According to derived from AMSET without the carriers' screening of phonons (r²SCAN's bands fitted to HSE06's, with spin-orbit coupling), and from the phonons' Boltzmann equation (r²SCAN), monoclinic Na2MgSiO4 (Pc, #7) has a p-type zT_max at 900 K with κ_lat extrapolated from 300 K of 0.0187.
According to derived from AMSET without the carriers' screening of phonons (r²SCAN's bands fitted to HSE06's, with spin-orbit coupling), and from the phonons' Boltzmann equation (r²SCAN+rVV10), BaCu2Se2 (Pnma) has a p-type zT_max at 900 K with κ_lat extrapolated from 300 K of 0.753.
According to derived from AMSET without the carriers' screening of phonons (r²SCAN's bands fitted to HSE06's, with spin-orbit coupling), and from the phonons' Boltzmann equation (r²SCAN+rVV10), monoclinic LaGeSe3 (P21/c, #14) has a p-type zT_max at 900 K with κ_lat extrapolated from 300 K of 0.423.
According to derived from AMSET without the carriers' screening of phonons (r²SCAN's bands fitted to HSE06's, with spin-orbit coupling), and from the phonons' Boltzmann equation (r²SCAN+rVV10), monoclinic BaSn2S3 (P21/m, #11) has a p-type zT_max at 900 K with κ_lat extrapolated from 300 K of 0.377.
At the derived from AMSET without the carriers' screening of phonons (r²SCAN's bands fitted to HSE06's, with spin-orbit coupling), and from the phonons' Boltzmann equation (r²SCAN+rVV10) level, CaGeSe2 (Pm) shows a p-type zT_max at 900 K with κ_lat extrapolated from 300 K of 0.56.
According to derived from AMSET without the carriers' screening of phonons (r²SCAN's bands fitted to HSE06's, with spin-orbit coupling), and from the phonons' Boltzmann equation (r²SCAN), rhombohedral Ca4PdO6 (R-3c, #167) has a p-type zT_max at 900 K with κ_lat extrapolated from 300 K of 0.085.
According to derived from AMSET without the carriers' screening of phonons (r²SCAN's bands fitted to HSE06's, with spin-orbit coupling), and from the phonons' Boltzmann equation (r²SCAN), tetragonal Zn2OSe (I-42d, #122) has a p-type zT_max at 900 K with κ_lat extrapolated from 300 K of 0.191.
According to derived from AMSET without the carriers' screening of phonons (r²SCAN's bands fitted to HSE06's, with spin-orbit coupling), and from the phonons' Boltzmann equation (r²SCAN), rhombohedral Sc3GaO6 (R-3, #148) has a p-type zT_max at 900 K with κ_lat extrapolated from 300 K of 0.057.